clean (110)-oriented NiAl surface, surface Ni atom (bonded to H, 6 Al and 4 Ni, and to Si of the adsorbate; level with the adsorbate-free surface's top heavy atom; one of 2 alike) beside intact adsorbed Si2H6, areal coverage of 1.08 per square nanometer by r2SCAN on r2SCAN+rVV10 geometries (remark: partly dissociated, with a bond stretched by over 18%) => Bader atomic charge q(Ni) in the electronic ground state -1.33 e, Bader charge of Ni with the core hole (hole charge included) -0.56 e
polar orthorhombic (Pca21) ZrO2 with Ge on 6.25% of the cation sites, (001) film at +2% biaxial strain, one quasi-random Zr30Ge2O64 cell, uniform polarization reversal with oxygen crossing the cation planes, through Pbcm by HSE06 on r2SCAN+rVV10 geometries => theoretical bandgap (at the transition state) 4.63 eV
amorphous SiOCN with 11% H (modelled as Si40O40N18C10H14), one N2 molecule, at one cell's bottleneck, in a ring of 7 Si, 2 N and 5 O atoms, centred 1.76 Å from the nearest atom of the undisturbed glass, closest contact N to O 2.38 Å, at the transition state by r2SCAN+rVV10 (remark: the glass is a bond-switching model; for the intact gas, which may also react with the glass) => total Bader charge of the molecule -0.04 e, bond length r of the molecule 1.112 Å, maximum atomic displacement of the glass 1.42 Å, host strain energy 0.96 eV
Mo5Si3 (pentamolybdenum trisilicide) (I4/mcm), Mo excess of 0.2 at.% by r2SCAN + dilute-defect thermodynamics (remark: this method missed its lab check on diffusion in compounds; a lower path may exist) => effective activation energy for Mo-vacancy-mediated diffusion in the basal plane at 300 °C (formation + migration) 6.11 eV, effective activation energy for Si-vacancy-mediated diffusion in the basal plane at 300 °C (formation + migration) 6.56 eV, effective activation energy for diffusion in the basal plane via the Mo antisite-vacancy pair at 300 °C (formation + migration) 4.92 eV, effective activation energy for diffusion in the basal plane via the Si antisite-vacancy pair at 300 °C (formation + migration) 8.74 eV, total effective activation energy for diffusion perpendicular to the c axis by vacancy pairs (divacancies) at 300 °C, formation plus migration 5.35 eV
wurtzite-structure AlN containing 8.33 at.% magnesium and 8.33 at.% silicon relative to total cations, (0001)-oriented film at +2% biaxial strain, single Al40Mg4Si4N48 special quasirandom structure by r2SCAN+rVV10 (remark: this method missed its lab check) => ε_∞ perpendicular to c 4.28, high-frequency dielectric constant parallel to the c axis 4.44
gas-phase ligand exchange Mo(CH2CHCH2)Cp(CO)2 + SiH2Cl2 → MoCpCl(CO)2 + SiH2ClCH2CHCH2 by PW6B95-D3(BJ)//ωB97X-D3(BJ) (remark: not checked against measurements) => H(products) − H(reactants) at 298 K 106.3 kJ/mol
dissociation of an isolated WOS2 molecule into WOS and S⁻ upon capture of a free electron by CCSD(T)//ωB97X-D3(BJ) (remark: not checked against measurements; some of this molecule's thresholds have a large triples correction; a ground state's spin is unsure) => thermochemical reaction threshold ΔE(0 K) 2.66 eV
RuAl (ruthenium aluminide) (Pm-3m), H bound to the Al vacancy, H with 1 Ru and 1 Al neighbors, one Ru having left its site to become an antisite on the Al sublattice by r2SCAN meta-GGA => shortest H-Ru interatomic distance 1.65 Å, shortest H-Al interatomic distance 2.14 Å, off-center displacement of H from the vacancy at the nearest ideal Ru site 1.29 Å
gas-phase ligand exchange between TiI4 and BCl3 to form TiClI3 and BCl2I by ωB97X-D3(BJ) => distance between the Ti and I atoms of the reacting bond in the first reactant 2.49 Å, Mayer bond order of the first reactant's reacting titanium–iodine bond 1.33, Ti Hirshfeld charge (first reactant) 0.17 e, R_B–Cl (reacting bond in reactant 2) 1.74 Å, Mayer bond order of the reacting B-Cl bond in the second reactant 1.33, Hirshfeld charge on B in the second reactant 0.16 e
bixbyite In2O3 (Ia-3), F on O's site next to interstitial F, charge +1, spin 1/2, about C1 symmetry, nucleus: In with 6 O at 2.08 to 2.26 Å, 2.16 Å from the atom with the most spin by HSE06 hybrid DFT => ¹¹⁵In nuclear quadrupole coupling constant 237 MHz, asymmetry parameter of the electric-field-gradient (EFG) tensor 0.35, Voronoi spin population of the atom -0.010 electrons, s contribution to the site's PAW-sphere spin magnetisation -0.008 electrons, p-projected spin magnetization within the atom's PAW sphere -0.008 electrons, d-projected spin magnetization within the atom's PAW sphere 0.002 electrons
one K atom on a defect-free, freestanding hexagonal SiO2 bilayer, at the relaxed adatom position by r2SCAN+rVV10 => q_Bader(K) 0.78 e, atomic moment of potassium by Hirshfeld analysis 0.18 Bohr magnetons, net spin moment 1 Bohr magnetons, nearest-neighbour K–O distance 2.92 Å, nearest-neighbour K–Si distance 3.62 Å
amorphous 2:1:2 indium-gallium-zinc oxide, Ga atom (bonded to 4 O; 3.41 Å from the defect) at an O vacancy holding one H (charge +1; as H on metal; the missing O was bonded to 3 In and 1 Ga; nearest metals Ga at 1.9 Å, In at 2.2 Å, In at 2.4 Å, In at 2.5 Å and Ga at 3.4 Å) by r2SCAN meta-GGA (remark: such values missed their lab check; a learned potential made the glass) => ⁷¹Ga quadrupolar coupling constant C_Q -22.0 MHz, EFG tensor asymmetry 0.65
*CH3CCH → *CH3CC + *H on the Al/Rh-terminated RhAl(110) facet by r2SCAN+rVV10//rev-vdW-DF2 (remark: the same calculation in rev-vdW-DF2 missed its lab check) => activation energy from the adsorbed reactant 1.42 eV, transition-state energy referenced to the vapor-phase reactant -1.17 eV
initially bare Cu(111), after adsorbing 13.7 I per nm², removal of one surface atom as CuI2(g), 0.66 nm² cell by rev-vdW-DF2//r2SCAN+rVV10 (remark: not checked against measurements; a rebuilt layer, which a real surface needn't reach; an upper bound; r2SCAN+rVV10's magnetism here may be an artefact) => removal energy at the easiest site found, with any ligands taken from the surface 2.09 eV
monoclinic HfO2 (P21/c), interstitial O next to interstitial O, charge -1, spin 1/2, about C1 symmetry, nucleus: O with 3 Hf at 2.03 to 2.11 Å and 1 O at 2.27 Å, 2.27 Å from the atom with the most spin by DD-PBE0 on HSE06 geometries (remark: this charge is never the stable one) => ¹⁷O A_iso -2.54 MHz, anisotropic ¹⁷O hyperfine coupling constant b (A∥ = a + 2b) -4.52 MHz, ¹⁷O NQCC 2.17 MHz, Voronoi spin population of the atom 0.023 electrons
amorphous In-Ga-Zn oxide (In:Ga:Zn = 1:1:4), Zn atom (bonded to 4 O; 2.73 Å from the defect) at interstitial H (charge -1; as a hydroxyl; nearest metals Zn at 2.2 Å, Zn at 2.3 Å, In at 2.5 Å, Zn at 2.7 Å and Zn at 2.9 Å) by LAK on r2SCAN geometries (remark: such values missed their lab check; a learned potential made the glass; metals trap two of the electrons, and in HSE06 such forms are almost never as stable as charge +1; includes a lasting rearrangement of the glass) => ⁶⁷Zn quadrupole coupling C_Q (eQV_zz/h) 27.6 MHz